Calculated properties

r2SCAN predicts that hexagonal VNb₃S₆ (space group P6₃22, No. 182) (remark: may be too low, without LO-TO splitting) has a high-frequency edge of the phonon DOS of 420 cm⁻¹.

r2SCAN+rVV10 predicts that B1 SrS has a high-frequency edge of the phonon DOS of 293 cm⁻¹, a maximum ωLO(Γ) of 293 cm⁻¹, a phonon band center of 163 cm⁻¹, a Debye temperature θD from the average phonon frequency of 313 K, a largest frequency gap in the phonon band structure of 9 cm⁻¹ and a phonon zero-point energy EZP of 30.4 meV atom⁻¹. In experiments on it, the zone-centre LO phonon is 282 cm⁻¹.

r2SCAN+rVV10 predicts that Sn5Se6 (space group C2/m) has a high-frequency edge of the phonon DOS of 163 cm⁻¹, a phonon band center of 95 cm⁻¹, a Debye temperature θD from the average phonon frequency of 183 K, a largest frequency gap in the phonon band structure of 0 cm⁻¹, a phonon zero-point energy EZP of 17.7 meV atom⁻¹ and a mass-specific isochoric heat capacity at 298 K of 0.252 J/(g K).

r2SCAN gives trigonal Zn₂SrAs₂ (space group P-3m1, No. 164) a high-frequency edge of the phonon DOS of 228 cm⁻¹, a maximum ωLO(Γ) of 228 cm⁻¹, a phonon band center of 138 cm⁻¹, a Debye temperature θD from the average phonon frequency of 264 K, a largest frequency gap in the phonon band structure of 0 cm⁻¹ and a phonon zero-point energy EZP of 25.6 meV atom⁻¹.

r2SCAN+U gives 9R-NiCsF₃ a high-frequency edge of the phonon DOS of 463 cm⁻¹, a maximum ωLO(Γ) of 460 cm⁻¹, a phonon band center of 221 cm⁻¹, a Debye temperature θD from the average phonon frequency of 423 K, a largest frequency gap in the phonon band structure of 22 cm⁻¹ and a phonon zero-point energy EZP of 41.0 meV atom⁻¹.

r2SCAN+U predicts that MgFeF6 (space group P-1) has a high-frequency edge of the phonon DOS of 696 cm⁻¹, a maximum ωLO(Γ) of 696 cm⁻¹, a phonon band center of 304 cm⁻¹, a Debye temperature θD from the average phonon frequency of 584 K, a largest frequency gap in the phonon band structure of 0 cm⁻¹ and a phonon zero-point energy EZP of 56.6 meV atom⁻¹.

r2SCAN gives AgZr2(PO4)3 (space group R-3c) a high-frequency edge of the phonon DOS of 1240 cm⁻¹, a maximum ωLO(Γ) of 1240 cm⁻¹, a phonon band center of 467 cm⁻¹, a Debye temperature θD from the average phonon frequency of 896 K, a largest frequency gap in the phonon band structure of 339 cm⁻¹ and a phonon zero-point energy EZP of 86.9 meV atom⁻¹.

r2SCAN predicts that cubic Tm₂S₃ (space group Ia-3, No. 206) has a high-frequency edge of the phonon DOS of 343 cm⁻¹, a maximum ωLO(Γ) of 341 cm⁻¹, a phonon band center of 188 cm⁻¹, a Debye temperature θD from the average phonon frequency of 361 K, a largest frequency gap in the phonon band structure of 36 cm⁻¹ and a phonon zero-point energy EZP of 35.0 meV atom⁻¹.